Computed values

## short-circuited TiN(111)/Hf0.5Zr0.5O2(001)/TiN(111) capacitor with a polar Pca2_1 film and Ti-terminated electrodes, 8 cation planes thick, ordered alloy, rock-salt TiN strained to fit the film, abrupt single-domain model, polarization counted from cubic fluorite, with Sc in place of all the outermost cations and 1/2 O removed for each outermost cation at its top interface, polarized toward the top interface, planes counted from the interface that the polarization points away from
r2SCAN+rVV10 results
remark: not checked against measurements; the film became distorted at an interface
density of states at the Fermi level in cation plane 1: 0.22 per eV per cation
density of states at the Fermi level in cation plane 2: 0.013 per eV per cation
density of states at the Fermi level in cation plane 3: 0.0020 per eV per cation
density of states at the Fermi level in cation plane 4: 0.00029 per eV per cation
density of states at the Fermi level in cation plane 5: 0.00065 per eV per cation
density of states at the Fermi level in cation plane 6: 0.0067 per eV per cation

## a-Ga-Zn-O (cation ratio Ga:Zn = 2:1), O atom (bonded to 2 Ga and 1 Zn; 2.60 Å from the defect) at interstitial H (charge -1; as a hydroxyl; nearest metals Ga at 2.4 Å, Ga at 2.6 Å, Ga at 2.9 Å, Zn at 3.0 Å and Ga at 3.1 Å)
r2SCAN results
remark: not checked against measurements; a learned potential made the glass; metals trap two of the electrons; without the cell's charged background, about 0.2 eV higher per unit of positive charge; with the core hole its sign may differ
initial-state O 1s binding-energy shift (relative to its element's mean in the defect-free film): -0.17 eV
initial-state O 1s binding-energy shift (relative to the same atom without the defect): -0.52 eV

## amorphous form of Ga2O3, O atom (bonded to 3 Ga; 3.39 Å from the defect) at interstitial H (charge +1; as a hydroxyl; nearest metals Ga at 2.4 Å, Ga at 2.5 Å, Ga at 2.7 Å, Ga at 3.0 Å and Ga at 3.5 Å)
LAK on r2SCAN geometries results
remark: such values missed their lab check; a learned potential made the glass; includes a lasting rearrangement of the glass
quadrupole coupling C_Q of ¹⁷O: 5.31 MHz

## gallium mononitride (GaN), Sc_Ga-H_i associate, charge -1, atom: Ga with 1 H at 1.85 Å and 4 N at 1.95 to 2.02 Å, 1.9 Å from the defect
PBEsol ΔSCF on r2SCAN geometries results
remark: such values missed their lab check, which had only other elements
core-level Ga 2p binding-energy shift (relative to the perfect crystal): -0.70 eV

## bare θ-TaN(0001), ending in Ta, O atom (in C5HF6O2; bonded to C, and to 3 Ta of the surface; one of 2 alike) of reacted hexafluoroacetylacetone (enol) (split into C5HF6O2 (on Ta) and H (on Ta)), adsorbed at an areal density of 1.12/nm²
r2SCAN ΔSCF on r2SCAN+rVV10 geometries results
remark: not checked against measurements; the surface is metastable, as it has a lower form; other products may be lower
core-level O 1s binding-energy shift (relative to O bonded to C in gaseous Hhfac, after adding the adsorbate-free surface's work function): -1.24 eV
initial-state part of the O 1s shift (relative to O bonded to C in gaseous Hhfac, after adding the adsorbate-free surface's work function): 1.80 eV
final-state (screening) part of the O 1s shift (relative to O bonded to C in gaseous Hhfac, after adding the adsorbate-free surface's work function): -3.04 eV

## m-hafnium(IV) oxide, In_Hf-Zr_Hf associate, in the q = -1 charge state
r2SCAN results
remark: such values missed their lab check
initial-state O 1s binding-energy shift from the perfect crystal (one atom 3.0 Å from the defect's centre, the higher in value of 2 sorts there): -0.20 eV
initial-state O 1s binding-energy shift from the perfect crystal (one atom 3.3 Å from the defect's centre): -0.42 eV
initial-state O 1s binding-energy shift from the perfect crystal (one atom 3.7 Å from the defect's centre): -0.26 eV
initial-state O 1s binding-energy shift from the perfect crystal (one atom 3.8 Å from the defect's centre): -0.17 eV
initial-state O 1s binding-energy shift from the perfect crystal (one atom 4.1 Å from the defect's centre, the lower in value of 2 sorts there): -0.26 eV
initial-state O 1s binding-energy shift from the perfect crystal (one atom 4.1 Å from the defect's centre, the higher in value of 2 sorts there): -0.18 eV

## aqueous cleavage of the Si-O bond of Si(OH)3-OB(OH)3⁻ (a cluster model of borosilicate glass) by HF with HCl, 3 extra explicit H2O, [preassociated etchant] = 1 M, associative mechanism
LC-ωPBE-D3(BJ)/SMD//B3LYP-D4 results
remark: this method missed its lab check
Gibbs energy barrier at 25 °C (largest rise from the reactants or any minimum reached first): 45.6 kJ/mol
log10 of the Eyring rate per bond in s⁻¹ (25 °C, 1 mol/L of preassociated etchant): 4.8

## hydrogen interstitial (H_i) in the vicinity of the bixbyite In2O3(001)–amorphous Al2O3 interface, 2.6 Å into the bixbyite In2O3 from interface 2, bonded to 1 O at charge +1, bonded to 1 Al + 1 In at charge -1, Fermi level at the VBM of bixbyite In2O3, against H2 molecules
r2SCAN results
remark: one site in one model; not converged with the cell's size; its depth differs with its charge; not checked against measurements
formation energy (charge -1): 3.26 eV

## Ni2Al3 [P-3m1], vacancy-assisted In migration, begun from In on an Ni site and an Ni vacancy, lowest pair configuration with In relocated to an Al site
r2SCAN results
remark: not checked against measurements; the host rearranges differently round the pair and the lone vacancy
solute-vacancy binding energy (positive if they attract): 0.87 eV

## ZrO2(001) (monoclinic, clean surface), ordered monolayer of the amine C6H7N (R-NH2 → RNH2*, R = phenyl), areal density 3.73 nm⁻², 1-molecule supercell
rev-vdW-DF2 results
remark: this kind of calculation missed its lab check; such tilts were far too large
tilt of the tails from the surface normal: 36 degrees

## wurtzite beryllium monoxide, point defect La_Be, N_defect = 1e20 cm^-3, charge state +1, free-carrier scattering omitted
r2SCAN + T-matrix and Boltzmann transport results
remark: this method missed its lab check on dopants that give free carriers
mean phonon-defect scattering rate from the mass change alone (3 THz): 46 ns⁻¹
mean phonon-defect scattering rate from the mass change alone (4 THz): 750 ns⁻¹
mean phonon-defect scattering rate from the mass change alone (6 THz): 100 ns⁻¹
mean phonon-defect scattering rate from the mass change alone (8 THz): 52 ns⁻¹
mean phonon-defect scattering rate from the mass change alone (12 THz): 48 ns⁻¹
mean phonon-defect scattering rate from the mass change alone (16 THz): 58 ns⁻¹

## SiO2/Si(001) stack compressed biaxially by 1.5%, Si atom (bonded to 3 Si at 2.34 to 2.40 Å; 3.5 Å from the defect's centre; 7.6 Å into the Si from the interface) at a Si vacancy (charge -1; spin moment 1 μB; 7.7 Å into the Si from the interface) in a stack
PBEsol ΔSCF on HSE06 geometries results
remark: atoms' shifts narrowly missed their lab check; one small model of the interface; the frozen core made Si's shifts 12% too large in test molecules; not converged with the cell's size
initial-state part of the Si 2p shift (relative to the same atom without the defect): -0.45 eV